According to DFT-r2SCAN, Ge2Si2C (space group R3m) (+1.2% biaxial strain in the (0001) plane) has a density of states within about 0.2 eV of the Fermi level of 0.097 states/eV per atom, an energy relative to the unstrained cell of 3.225 meV/atom and a mean in-plane stress, positive in tension of 2.497 GPa.
According to PBEsol+SOC, Fe3Ga (space group Immm) (+2% uniaxial strain along [010]) has a magnetic moment of 1.73 μB per atom.
According to SOGGA, indium disilicate (space group C2/m) (+2% uniaxial strain along [001], other dimensions held) has a calculated band gap of 2.74 eV.
According to PET-OMAD-S (machine-learned potential), In6GaP2As5 (space group R3m) has a formation energy of -0.19 eV per atom.